Computed values

Compound  Space group  Functional  Resistivity times mean free path, ρλ (along c) [10⁻¹⁶ Ω m²]
NiCaN  P42/mmc, No. 131  r2SCAN+rVV10  329.6